DFT results

Compound & Case & Method & Remark & Result \\
\hline
amorphous InGaZnO4 & O atom (of a hydroxyl; neighbours Zn at 1.99 Å (which has 4 O), Zn at 2.00 Å (4 O), In at 2.32 Å (4 O); H at 0.972 Å; 0.97 Å from the defect) at interstitial H (charge -1; as a hydroxyl; nearest metals Zn at 2.3 Å, Zn at 2.5 Å, Zn at 2.6 Å, In at 2.7 Å and Ga at 3.3 Å) & r2SCAN ΔSCF & a learned potential made the glass; it may ionize in a larger cell; metals trap two of the electrons, and in HSE06 such forms are almost never as stable as charge +1; without the cell's charged background, about 0.2 eV higher per unit of positive charge & O 1s core-level shift (CLS) from the mean O binding energy in the pristine film 0.99 eV \\
(0001)-oriented crystalline SiO2 (α-quartz) with 9.7 geminal surface hydroxyls per nm² & Hf atom (bonded to 4 I, and to O of the surface) of intact adsorbed HfI4, θ = 0.70 nm⁻² & HSE06 ΔSCF on r2SCAN+rVV10 geometries & its lab check passed, but had no case like this; its calibration, in a metal, may not carry over; less sure for a transition metal in a compound & Hf 4f7/2 XPS binding energy referred to the vacuum level of the surface before adsorption and calibrated to a single measured peak 22.66 eV \\